Computed values

* trigonal Al₃AsPSb [P3m1, #156], Se(P), 1 in 4: DFT-PBEsol calculated HOMO-LUMO gap 0.000 eV
* Al2AsBi [P3m1], neutral As-on-Al antisite (next to 1 As and 3 Bi), 36-atom cell: DFT (r2SCAN) calculated HOMO-LUMO gap 0.000 eV
* GeSi3 [Pm], In substituting for Ge (site 1 of 3), 1 in 6: DFT-PBE calculated HOMO-LUMO gap 0.000 eV
* rhombohedral Hg₆SeTe₆Zn [R3m, #160]: DFT (LDA) calculated HOMO-LUMO gap 0.000 eV
* tetragonal Ge₅Si₄Sn [I-4m2, #119], Ga(Si) (site 1 of 2), 1 in 12: GFN1-xTB (tight binding) calculated HOMO-LUMO gap 0.000 eV
* orthorhombic BaO₆PbTi₂ [Pmm2, #25], N(O) (site 4 of 4), 16.7% N: hybrid DFT (HSE06) calculated HOMO-LUMO gap 0.308 eV, total magnetization of the cell 1 μB, largest single-site spin moment (m_max) 0.563 μB
* trigonal AsGaInP [P3m1, #156]: PBE+D3(BJ) calculated HOMO-LUMO gap 0.154 eV
* SnGe4 [Cm]: DFT-PBE calculated HOMO-LUMO gap 0.000 eV
* orthorhombic As₅Ga₃In₃P [Pmm2, #25], S(As) (site 2 of 3), 20% S: rSCAN calculated HOMO-LUMO gap 0.000 eV
* γ-AlLiO₂, N(O), 6.25% N: B3LYP calculated HOMO-LUMO gap 3.205 eV, total magnetization of the cell 1 μB, largest single-site spin moment (m_max) 0.558 μB
* trigonal Mo₂S₂SeTe [P3m1, #156], neutral V(Mo) (next to 3 S and 3 Se), 24-atom cell: PBE+D3(BJ) calculated HOMO-LUMO gap 0.000 eV
* rhombohedral As₂BGa [R3m, #160], Cd(Ga), 1 in 7: DFT (LDA) calculated HOMO-LUMO gap 0.000 eV
* TiSiC2 [P3m1], Ta substituting for Ti (site 1 of 2), 1 in 8: PBE0 calculated HOMO-LUMO gap 0.000 eV
* ε-CoSi: PBEsol0 calculated HOMO-LUMO gap 0.000 eV
* rhombohedral Pb₄S₄SeSn [R3m, #160], Sb(Pb) (site 3 of 4), 25% Sb: rVV10 calculated HOMO-LUMO gap 0.000 eV
* trigonal Se [P3₁21, #152], neutral Seᵢ, 27-atom cell: PBE+D3(BJ) calculated HOMO-LUMO gap 0.024 eV
* cubic Yb [Fm-3m, #225], neutral V(Yb), 27-atom cell: DFT-PBEsol (remark: 4f levels left out) calculated HOMO-LUMO gap 0.000 eV
* Zr2TiS3Se3 [P3m1], Bi substituting for Zr (site 2 of 2), 1 in 8: DFT (LDA) calculated HOMO-LUMO gap 0.000 eV
* In3GaAs4 [R3m]: LAK calculated HOMO-LUMO gap 0.132 eV
* MgGeN2 [P3m1], neutral Mg vacancy, 36-atom cell: DFT-PBEsol calculated HOMO-LUMO gap 0.137 eV
* orthorhombic BrGaS [Pmmn, #59], Te(Br), 1 in 8: HSE06@PBE calculated HOMO-LUMO gap 1.083 eV, total magnetization of the cell 1 μB, largest single-site spin moment (m_max) 0.338 μB
* tetragonal Ge₅Si₃Sn₂ [I-4m2, #119], Sb(Si) (site 2 of 2), 1 in 9: DFT (LDA) calculated HOMO-LUMO gap 0.000 eV
* monoclinic MgO₂Zn [Cm, #8], N(O) (site 1 of 8), 1 in 16: DFT (r2SCAN) calculated HOMO-LUMO gap 0.954 eV
* orthorhombic Ge₃Si₇ [Imm2, #44], Ga(Si) (site 2 of 4), 7.14% Ga: GFN1-xTB (tight binding) calculated HOMO-LUMO gap 0.000 eV